Q: What does DFT (r2SCAN) give for Rh₂CdHg₃ (space group Cmmm) (+1.5% strain applied along the [010] axis)?
A: The largest Cd–ligand distance in the first coordination shell is 3.032 Å and the average lateral strain is -0.523 %.

Task: estimate the DFT (r2SCAN) result for CdZn₇Se₂Te₆ (space group Pmm2) ((010) plane strained biaxially by -0.8%).
Answer: largest Cd–ligand distance in the first coordination shell 2.775 Å and (010) out-of-plane strain 0.602 %

Q: What does DFT (r2SCAN) give for Cs₂CaCd₂Se₄ (space group C2/m) ((010) plane strained biaxially by -1%)?
A: The largest Cd–ligand distance in the first coordination shell is 2.771 Å and the (010) out-of-plane strain is 0.633 %.

Task: estimate the hybrid DFT (HSE06) result for Cd4SSe3 (space group Pmn21) (at 3 GPa).
Answer: largest Cd–ligand distance in the first coordination shell 2.619 Å and change in cell volume -4.985 %